Simulation summary

PtCu3 (Pm-3m), silicon at the platinum position, 1 in 8 by HSE12s -> DOS within ~0.4 eV of EF 0.189 states/eV per atom
NbW4Mo (Amm2), tantalum at the niobium position, 1 in 6 by DFT (PBEsol) -> DOS within ~0.4 eV of EF 0.435 states/eV per atom
ordered ScAs0.25Sb0.75 (Cmmm), bismuth at the arsenic position, 1 in 4 by DFT (PBEsol) -> DOS within ~0.4 eV of EF 0.220 states/eV per atom
Sr2IrNiGa4 (Pm) by DFT (r2SCAN) -> DOS within ~0.4 eV of EF 0.451 states/eV per atom
Sr3BiO6 (R-3) by hybrid DFT (HSE06) -> DOS within ~0.4 eV of EF 0.804 states/eV per atom
YNbAsO (P4/nmm), neutral arsenic vacancy, 32-atom cell by hybrid DFT (HSE06) -> DOS within ~0.4 eV of EF 0.313 states/eV per atom
FeAuSb4 (P21/c) by DFT (PBEsol) -> DOS within ~0.4 eV of EF 0.610 states/eV per atom, arithmetic mean of the Voigt and Reuss shear moduli 36.70 GPa, Hill-averaged Young's modulus 97.39 GPa, VRH Poisson's ratio 0.327, aggregate compressional wave velocity VP 3.913 km/s, shear sound speed (polycrystalline) 1.984 km/s
TiNiAl3 (Cmcm) by DFT (r2SCAN) -> DOS within ~0.4 eV of EF 0.632 states/eV per atom